| formula | space group | functional | result |
|---|---|---|---|
| Lu2CoNi3 | R-3m | PET-OMat-S (machine-learned potential) | elastic constant C44 48.42 GPa; Poisson's ratio (Hill average) 0.318; longitudinal speed of sound in a polycrystal 4.234 km/s; transverse speed of sound in a polycrystal 2.187 km/s; elastic Debye temperature 298.6 K |
| Al3BAs2P2 | Fmm2 | HISS | bulk modulus 102 GPa |